DFT results

## monoclinic Hf$_{0.5}$Zr$_{0.5}$O$_{2}$ (P21/c) missing 3.12% of its O atoms, with the resulting vacancies uncompensated, coherent with the (111) plane of the polar phase at 0% biaxial strain, in its own most stable orientation, one SQS supercell (Hf$_{16}$Zr$_{16}$O$_{62}$)
LDA results
remark: not checked against measurements; the monoclinic phase is strongly distorted
intermediate pseudocubic lattice constant: 5.135 Å